elementary step CH3N* + * → CH3* + N* on Rh(111) by optB88-vdW//rev-vdW-DF2 (remark: the same calculation in rev-vdW-DF2 missed its lab check) → activation energy (E_a) relative to the adsorbed reactant state 1.63 eV